compound & symmetry & case & method & remark & result \\
\hline
3C-SiC & F-43m & Cu on C's site, charge +2, 1 unpaired electron, no free-carrier scattering & HSE06 (partly with r2SCAN force constants) + T-matrix and Boltzmann transport & the same calculation in r2SCAN missed its lab check on dopants that give free carriers; the defect's scattering is probably a little low; leaves out scattering by the defect's spin or reorientation; may not be converged in the phonon mesh; rough, as it's largely extrapolated to long waves; rough, as its electronic state depends on the k-points & lattice thermal conductivity at 300 K (1e21 defects/cm³) 42.1 W/(m K) \\
Pca2_1 Hf$_{0.5}$Zr$_{0.5}$O$_{2}$ (011) slab in vacuum (16 cation layers) & - & polar axis c, Hf and Zr in alternate planes, bare & r2SCAN+rVV10 & not checked against measurements; it may have no barrier to the lower form; only metastable & effective coordination number in cation layer 13 (counted from the polarization's positive face) 6.4; effective coordination number in cation layer 14 (counted from the polarization's positive face) 6.6; effective coordination number in cation layer 15 (counted from the polarization's positive face) 6.3; effective coordination number in cation layer 16 (counted from the polarization's positive face) 5.2 \\
the gas-phase protolysis NiCp(NO) + HI → NiI(NO) + CpH & - & - & ωB97X-D3(BJ) & - & H-C distance (new bond in the second product) 1.11 Å; H-C Mayer bond order (new bond in the second product) 0.92 \\
amorphous SiO2 on amorphous InGaZnO4 & - & Ga atom (bonded to 4 O at 1.86 to 2.02 Å and 1 F at 1.97 Å; bonded to the added F; 2.4 Å into the amorphous InGaZnO4 from the interface) at an O vacancy with added H and F (charge +2; 2.9 Å into the amorphous InGaZnO4 from the interface) in a stack & r2SCAN ΔSCF on HSE06 geometries & atoms' shifts narrowly missed their lab check; one small model of the interface; includes a wider rearrangement of the stack & core-level Ga 2p binding-energy shift (relative to the same atom without the defect) 0.88 eV \\
dinickel silicide (Ni$_{2}$Si) & Pnma & Mn substituting for Si (MnSi) & optB86b-vdW on r2SCAN geometries & not checked against measurements & solution energy (against bulk Mn and bulk Si) 1.46 eV \\
thermal ALD of HfSi on Si-terminated HfSi(210) (axes b < c < a) from HfCpCl3, then Si2Cl6, then H2 & - & doses: 10 Pa for 2 s then 100 Pa for 10 s then 100 Pa for 10 s, with 5 s purges & a mean-field microkinetic model on r2SCAN+rVV10//rev-vdW-DF2 (worse than guessing on published processes) & this model missed its lab check; the model has no sink for the precursor's carbon, so any that stays limits growth; some by-products' volatility is assumed; no growth of HfSi; that may be false, as this functional puts deposition too far uphill & net Hf growth per cycle (400 °C) 0.00 atoms/nm²; net Si growth per cycle (400 °C) 0.00 atoms/nm² \\
Sb_2 cluster on α-Al$_{2}$O$_{3}$(0001) hydroxylated with 15.3 bridging OH per nm² & - & lowest form found, unreacted with the surface & rev-vdW-DF2 & the same calculation in r2SCAN+rVV10 missed its lab check; the flat form isn't level & binding energy per atom against isolated adatoms (positive if bound) 1.32 eV; energy to detach one atom as an isolated adatom 2.64 eV; binding energy per atom against free atoms (positive if bound) 1.93 eV \\
amorphous In-Ga-O with In:Ga = 3:1 & - & O atom (bonded to 2 In and 1 Ga; 2.24 Å from the defect) at an O vacancy holding one H (charge +1; as H on metal; the missing O was bonded to 3 In and 1 Ga; nearest metals In at 2.0 Å, In at 2.1 Å, Ga at 2.1 Å, In at 2.7 Å and Ga at 3.7 Å) & HSE06 on r2SCAN geometries & such values missed their lab check; a learned potential made the glass & quadrupole coupling C_Q of ¹⁷O 6.66 MHz \\
germanium (Ge) & Fd$\bar{3}$m & substitutional Al on the Ge site at the 90° Shockley partial dislocation, Burgers vector 1/6⟨112⟩, line along ⟨110⟩, glide plane (111), core structure: glide set, with the single-period reconstruction, one defect per 16.1 Å of line & dielectric-dependent r2SCAN hybrid on r2SCAN geometries & the same calculation in r2SCAN missed its lab check in Si; an electronic state is unsure & binding energy to the dislocation (positive if they attract, charge -1) 0.31 eV \\
hydroxylated ($\bar{1}$11) surface of monoclinic HfO$_{2}$ with 2.3 terminal OH/nm² and 2.3 bridging OH/nm² & - & band of the bend of OH bonded to Hf (one mode per cell) at the reacting site before the step O-H* + GaEt3 → O-GaEt2* + C2H6, 1.3 nm² cell & rev-vdW-DF2 & such values missed their lab check in r2SCAN+rVV10 & harmonic wavenumber 679 cm-1 \\
missing N atom near the interface of a HfO$_{2}$ film on GaN(0001) & - & 1.5 Å into the GaN from interface 1, the Ga face, (0001), of GaN against HfO2, at a site bonded to 4 Ga & HSE06 & one site in one model; this method missed its lab check & isotropic Ga-69 hyperfine coupling of the atom with the most spin (charge state 0) 884.3 MHz \\
short-circuited RuAl(110)/Hf$_{0.5}$Zr$_{0.5}$O$_{2}$(001)/RuAl(110) capacitor with a ferroelectric Pca2_1 film & - & 8 cation planes thick, ordered alloy, CsCl-type RuAl strained to fit the film, abrupt single-domain model, polarization counted from cubic fluorite, with 1/2 O added for each outermost cation at its top interface, at the top electrode & RPBE on r2SCAN+rVV10 geometries & the same calculation in r2SCAN+rVV10 missed its lab check; includes any change in the interface's bonding & change in the electron barrier on polarization switching (pointing away from the electrode minus toward it) -0.03 eV \\
amorphous Si$_{2}$N$_{2}$O with NH$_{2}$, OH and NH surface densities of 1.7, 3.4 and 3.4 nm⁻², respectively & - & etch step (*N)(*O)2Si(NH2) + HF(g) + HF(g) → (*O)2SiF(NH2) + *NH + HF(g) (HF breaking the Si-N back bond, with a second HF as the proton's relay), at the Si that starts bonded to O at 1.63, O at 1.64, N at 1.71 and N at 1.72 Å, whose 1.72 Å bond breaks, 1.18 nm² cell & r2SCAN+rVV10 & one patch of a glass that a learned potential made; one site of one small amorphous model; the surface is metastable, as it has a lower form & zero-point correction to the co-adsorption energy of both molecules before reaction 0.16 eV \\
H_O in a-InSiO (In:Si = 5:1) & - & charge 0, with H bonded to In at 1.80 Å, In at 2.27 Å, and 2.66 Å from the nearest O & r2SCAN & a learned potential made the glass & Bader charge of H -0.42 e \\
InGaZnO4 & P2/m & W on In's site next to interstitial O, with its cations ordered, on the In site with 6 O neighbours at a mean 2.19 Å, net spin 0 μB at charge +1 and 1 μB at charge 0, in a metastable form at charge +1 & HISS + one-dimensional multiphonon theory with HSE06 coupling & other routes probably dominate; such values missed their lab check badly, and real capture can be far faster & direct multiphonon capture cross-section at 300 K (electron capture at charge +1) 1.2e-13 cm² \\
fluorinated bixbyite Y2O3(111), with 3.1 F per nm² & - & reaction Y* + PMe3(g) → Y(PMe3)* at a top Y atom (originally bonded to 3 O and 3 F), 1.94 nm² cell & RPBE//r2SCAN+rVV10 & not checked against measurements; a state may be metastable & reaction energy of the ligand's uptake 0.07 eV \\